Computed values

| Crystal | Symmetry | Case | Theory | Remark | Result |
|---|---|---|---|---|---|
| bcc W Σ9 (221)[1-10] symmetrical tilt grain boundary containing Cl | - | 1.11 solute atoms per nm² | DFT-PBEsol | the same calculation in r2SCAN missed its lab check | segregation energy from its most stable site in bulk W (negative if bound) (most stable site) -3.09 eV |
| the reaction Ru(C6H6)(chd)* → Ru(cyclo[CCHCHCHCHCH])(chd)* + H* on Al-terminated RuAl(100) precovered with 1.2 chd per nm² | - | 1.61 nm² cell, chd: 1,3-cyclohexadiene | optB88-vdW//rev-vdW-DF2 | the same calculation in rev-vdW-DF2 missed its lab check on clean surfaces' barriers; the barrier may be too low, as DFT didn't follow the whole path; any barrier to entering the layer is left out | energy of the transition state relative to the gas-phase reactant -0.25 eV |
| InN(0001)-2×2, N adatom structure, H-covered | - | reaction SiH4(g) + H* → SiH3* + H2(g) (exchange with a surface group; the molecule's Si atom gives one of its own H atoms to the leaving group, and takes the surface's) at a surface N adatom, 1.30 nm² cell | transition-state theory on RPBE//r2SCAN+rVV10 | not checked against measurements; a higher saddle may lie on the way | log10 of the rate of crossing the barrier in s⁻¹ (from the gas at 1 Torr, per free site, 400 °C) -10.4; log10 of the rate of crossing the barrier in s⁻¹ (from the gas at 1 Torr, per free site, 550 °C) -7.1; log10 of the rate of crossing the barrier in s⁻¹ (from the gas at 1 Torr, per free site, 700 °C) -4.8; log10 of the rate constant of crossing the barrier in s⁻¹ (from an intermediate, 400 °C) -7.7; log10 of the rate constant of crossing the barrier in s⁻¹ (from an intermediate, 550 °C) -3.5; log10 of the rate constant of crossing the barrier in s⁻¹ (from an intermediate, 700 °C) -0.5 |
| MoP | P-6m2, No. 187 | rhenium diffusion via vacancies, on Mo's site, paired with a vacancy of Mo | PBEsol on r2SCAN geometries | the same calculation in r2SCAN missed its lab check | activation energy of diffusion at a fixed vacancy concentration 3.99 eV |
| gaseous FeCp(CO)2 | - | name: dicarbonyl(cyclopentadienyl)iron | binary-encounter-Bethe (BEB) theory on G0W0 levels//ωB97X-D3(BJ) | not checked against measurements | peak total electron-impact ionization cross section 21.6 Å²; electron energy at the peak of the ionization cross section 86 eV |
| uncovered (0001) face of ruthenium | - | band of the Mo-F stretch of F bonded to Mo and Ru (mixed with the skeletal bend at Mo bonded to five F and three Ru; skeletal bend at Ru bonded to F and 9 Ru; the lower in wavenumber of 2 such; one mode per cell) at the reacting site after the step MoF6 → MoF5* + F*, 1.0 nm² cell | r2SCAN+rVV10 | not checked against measurements; the product may have lower forms | infrared intensity (per cell, field normal to the surface) 1.3 km/mol |
| interstitially incorporated Bi in amorphous NbN | - | relaxed from the largest voids, mean over sites | DFT-r2SCAN | this method missed its lab check; a learned potential made the glass; a lower path may be missing; the glass settled further at some sites; other atoms move most in some hops; single hops understate the barrier to diffusion | barrier of the easiest single hop 3.00 eV; solution energy at the easiest hop's saddle (against bulk Bi) 5.54 eV |
| periclase (MgO) | - | nitrogen-for-oxygen substitution adjacent to a sodium-for-magnesium substitution, charge +3, spin 1/2, about C1 symmetry, nucleus: Na with 5 O at 2.13 to 2.27 Å and 1 N at 2.31 Å, part of the defect, 2.31 Å from the atom with the most spin | r2SCAN on HSE06 geometries | - | quadrupole coupling eQVzz/h of ²³Na 3.58 MHz; net spin on the atom (in its Voronoi cell) 0.000 electrons |